First-principles data

Crystal & System & Method & Remark & Bonded Si–Si distance [Å] & Shortest Si–Ge bond length [Å] & d_max(Si–Ge) [Å] & Si–Cl bond length to the adsorbate [Å] \\
\hline
clean p(2×2)-reconstructed Si0.5Ge0.5(100) surface with asymmetric dimers & surface Si atom (bonded to Si and 2 Ge, and to Cl of the adsorbate; 0.4 Å below the adsorbate-free surface's top heavy atom) beside reacted TiCl4 (split into Cl3Ti (on Ge and Si) and Cl (on Si)), coverage 0.82 per nm² & r2SCAN+rVV10 & one random arrangement of the alloy; other products may be lower & 2.38 & 2.42 & 2.53 & 2.09 \\